Crystal  Symmetry  Theory  Result
beryllium titanate (BeTiO₃)  Pmc2₁  DD-r²SCANH  calculated band gap 5.8 eV
Rb₂Zn₂O₃ (rubidium zinc oxide)  Pbam  r2SCAN  energy of formation -1.4 eV per atom
SrSn₂Se₃ (strontium tin selenide)  P3̄m1  r²SCAN+rVV10  net moment 0.0 μB per atom
LiCuSb (lithium copper antimonide)  P6₃mc  r2SCAN  ratio of the second-greatest to the greatest of the three principal plasma energies 0.80
NbTe₄Br  C2/c  r²SCAN+D4  volume 31 Å³ per atom
Na₂SnSb₂ (sodium tin antimonide)  I4̄2d  G0W0@r²SCAN (with r²SCAN's spin-orbit coupling added)  calculated least direct gap by G0W0 with spin-orbit coupling 1.15 eV; calculated excess of the least direct gap over the band gap by G0W0 with spin-orbit coupling 0.00 eV
Sc₃AlO (scandium aluminum oxide)  P6₃/mmc  r²SCAN+rVV10  largest atomic moment 0.12 μB; magnetisation 0.06 T; size of the spin polarisation at Fermi level 8 %
LiGeSiAs3  Cc  r²SCAN+rVV10  calculated least direct gap 0.91 eV